- Fm-3m Mg2Ge(110) on Fm-3m Li2S(110), fit 3: r2SCAN+rVV10 work of separation 0.635 J/m², shortest distance across 2.51 Å, interface dipole 0.711 eV
- fcc Cu (111)/trigonal CaI2 (0001): r2SCAN+rVV10 shortest distance across 2.99 Å, interface dipole 1.21 eV
- P21/c Ba2TiO4(001) on Pbca ZnSb(001): r2SCAN+rVV10 with HSE06 band edges valence offset (film less substrate) -2.53 eV, conduction offset (film less substrate) 2.57 eV
- I4/mcm CuAl2(101) on Fd-3m MgAl2O4(110): r2SCAN+rVV10 with HSE06 band edges (remark: this method failed a lab check: a barrier's change between two metals on one substrate) electron barrier 3.04 eV, hole barrier 4.23 eV
- cubic MgPd (111)/face-centered cubic Au (111), coincidence cell 2: r2SCAN+rVV10 work of separation 2.49 J/m², shortest distance across 2.59 Å, contact potential -0.690 eV
- orthorhombic Sr2Ta2O7 (010) contacted by 3C-Ag (110): r2SCAN+rVV10 with HSE06 band edges (remark: this method failed a lab check: a barrier's change between two metals on one substrate) electron barrier 0.349 eV, hole barrier 4.01 eV
- body-centered cubic Ta (110)/orthorhombic ZrGeTe4 (010): r2SCAN+rVV10 shortest distance across 2.73 Å, interface dipole 0.683 eV
- AlPt–HfO2 interface: DFT (r2SCAN) (remark: a learned potential made the glass; this method failed a lab check: effective work function on HfO₂) effective work function 4.12 eV
- MnTi–Al2O3 interface: DFT (r2SCAN) (remark: a learned potential made the glass) work function of the parted electrode 3.41 eV, unrelaxed work of separation 3.14 J/m²
- cubic InSb (110) on top of cubic Ca3SnO (110): r2SCAN+rVV10 with HSE06 band edges valence offset (film less substrate) -0.584 eV, conduction offset (film less substrate) -0.736 eV
- Fm-3m NdTe(100) on Pnma YF3(010): r2SCAN+rVV10 shortest distance across 2.53 Å, interface dipole 0.151 eV
- YOBr on MoTe2: r2SCAN+rVV10 binding energy 12.8 meV/Å², spacing 3.77 Å, interface dipole -0.0755 eV
- PtSe2/SnS2 heterobilayer: r2SCAN+rVV10 with HSE06 band edges electron barrier from the lower sheet into the upper 0.816 eV
- In0.1875Al0.8125As0.3125P0.6875/Ge heterostructure, (110) orientation, at the in-plane lattice constant of Ge: HSE06 with spin–orbit coupling hole barrier from the first layer into the second -1.36 eV, calculated first layer's gap 2.06 eV, calculated second layer's gap 0.716 eV
- rock-salt TiC, species: Zn: DFT (r2SCAN) energy given off on taking up solid Zn 0.00 eV per Zn atom, mass that the first step takes up as Zn 0.0 %
- Fm-3m NaF(100) on P42/mnm SnO2(100): r2SCAN+rVV10 work of separation 0.736 J/m², shortest distance across 2.09 Å, interface dipole -2.71 eV